## antiparallel bilayer CdI$_{2}$ sliding from AbC AcB to AbC BaC stacking, sites lettered from the bottom, anions in capitals
r²SCAN+rVV10 results
remark: not checked against measurements
shear domain wall energy (Frenkel-Kontorova model): 0.415 eV/nm
E$_{DW}$ (tensile wall, FK model): 0.721 eV/nm
width of a tensile stacking boundary according to the Frenkel-Kontorova model: 5.26 nm

## dmap adsorbed on Al/Ni-terminated NiAl(110) precovered with 6.4 O per nm², 0.94 nm² cell, dmap: 1-dimethylamino-2-propoxide
RPBE//rev-vdW-DF2 results
remark: the same calculation in rev-vdW-DF2 missed its lab check on clean surfaces; the search may have missed a lower arrangement of the layer
formation energy relative to CH$_{4}$(g), H$_{2}$O(g), NH$_{3}$(g) and H$_{2}$(g): 5.08 eV
adsorption energy difference from the bare surface (positive if weaker): -0.47 eV

## β-Ga$_{2}$O$_{3}$:Re (C2/m) with [Re] = 3.2×10²¹ cm⁻³ (8.33% of the Ga sites), periodic array of neutral dopants, site beside 6 O, at the undoped r2SCAN lattice, no spin-orbit coupling
r²SCAN results
remark: not checked against measurements; dopant states pin the Fermi level, so the carrier count is an estimate
band velocity relative to the undoped band's (corrected for the array's band folding, conduction band, at the level that 0.5 electrons per dopant would reach): 0.97
spectral weight kept by the unfolded band (conduction band, at the level that 0.5 electrons per dopant would reach): 90 %
share of the band on Re (conduction band, at the level that 0.5 electrons per dopant would reach): 6.0 %
share of the band on the replaced atom before doping (conduction band, at the level that 0.5 electrons per dopant would reach): 4.1 %

## a shorted capacitor of wurtzite Al0.67Sc0.33N (0001) on Al(111) and under Ru(0001), 8 cation planes thick, ordered alloy with zigzag chains of the rarer cation, fcc Al and hcp Ru strained to fit the film, abrupt single-domain model, polarized toward the top interface
r²SCAN+rVV10 results
remark: not checked against measurements; an electrode reconstructed
out-of-plane polarization at the film center normalized to the bulk value: 105 %

## rearranged form of fluorinated α-Al2O3(1-102), with terminal F and bridging F, after adsorbing 4.9 HF per nm², 1.22 nm² cell
r²SCAN+rVV10 results
remark: a rebuilt layer, which a real surface needn't reach
E$_{vac}$(modified) − E$_{vac}$(unmodified), each relative to the potential deep in the slab: 0.14 eV

## zero-bias junction of FE Hf$_{0.5}$Zr$_{0.5}$O$_{2}$(001) (Pca2_1) with B-terminated ZrB$_{2}$(0001) on both sides, 8 cation planes thick, ordered alloy, AlB2-type ZrB2 strained to fit the film, abrupt single-domain model, polarization counted from cubic fluorite
r²SCAN+rVV10 results
remark: not checked against measurements
out-of-plane electric field in the film (negative when opposite to the polarization): 4.5 MV/cm

## the gas-phase dissociation BMe2(hfac) → BMe2 + hfac, hfac: hexafluoroacetylacetonato
PBE0-D3(BJ)//ωB97X-D3(BJ) results
remark: not checked against measurements
BDE at 0 K: 5.51 eV

## HfCp2Cl adsorbed on Hf/N-terminated HfN(100)
RPBE//rev-vdW-DF2 results
remark: the same calculation in rev-vdW-DF2 missed its lab check
ΔE$_{form}$ (ref. Hf(s), CH$_{4}$(g), HCl(g), H$_{2}$(g)): 10.13 eV

## bare Cu(100), C atom (bonded to H, 2 C and Ru; one of 4 alike) of intact adsorbed Ru(EtCp)2, coverage 0.99 per nm²
r²SCAN on r²SCAN+rVV10 geometries results
remark: partly dissociated, with a bond stretched by over 18%
Bader atomic charge q(C) in the electronic ground state: -0.03 e

## zinc-blende-type AlN alloyed with Be and Ge at cation fractions of 25% and 25%, respectively, stress-free, one quasi-random Al24Be12Ge12N48 cell
r²SCAN+rVV10 results
effective coordination number around Al: 3.9
mean bond length of aluminum atoms: 1.876 Å
effective coordination number around Ge: 3.9
mean bond length of germanium atoms: 1.862 Å
effective coordination number around Be: 3.8
mean bond length of beryllium atoms: 1.795 Å

## bilayer of a-HfO$_{2}$ on top of a-InGaZn$_{4}$O$_{7}$, Zn atom (bonded to 4 O at 1.86 to 2.18 Å; 2.7 Å from the defect's centre; 2.6 Å into the amorphous InGaZn4O7 from the interface) at an O vacancy (charge +2; 2.7 Å into the amorphous InGaZn4O7 from the interface) in a stack
r²SCAN ΔSCF on HSE06 geometries results
remark: atoms' shifts narrowly missed their lab check; one small model of the interface; includes a wider rearrangement of the stack
Zn 2p CLS vs. mean BE inside defect-free a-InGaZn$_{4}$O$_{7}$: 0.39 eV

## otherwise clean GaP(001) 2×4 surface with mixed dimers, reaction H2(g) + Cl* → H* + HCl(g) (exchange with a surface group; the molecule's H atom bonds to the surface group's Cl atom, and the rest of the molecule stays on the surface) at a surface Ga atom, a neighbouring P bears H, 2.36 nm² cell
rev-vdW-DF2//r²SCAN+rVV10 results
remark: not checked against measurements
E(pre-reaction complex) − E(surface) − E(gas-phase reactant): -0.04 eV
ΔE$_{rxn}$ (separated reactants → separated products): 1.10 eV
ΔE$_{rxn}$ from separated reactants to products still adsorbed on the surface: 0.83 eV
desorption energy of the gas-phase product: 0.27 eV